DFT results

| Formula | Case | Functional | Remark | Initial-state O 1s binding-energy shift (relative to its element's mean in the defect-free film) [eV] | Initial-state O 1s binding-energy shift (relative to the same atom without the defect) [eV] |
|---|---|---|---|---|---|
| amorphous InGaZnO<sub>4</sub> | O atom (bonded to 2 In and 2 Zn; 3.17 Å from the defect) at an O vacancy holding one H (charge +1; as H on metal; the missing O was bonded to 1 In and 2 Zn; nearest metals Zn at 2.0 Å, In at 2.1 Å, Zn at 2.3 Å, Ga at 2.8 Å and Ga at 3.0 Å) | r2SCAN | not checked against measurements; a learned potential made the glass; without the cell's charged background, about 0.2 eV higher per unit of positive charge; with the core hole its sign may differ | -0.29 | 0.00 |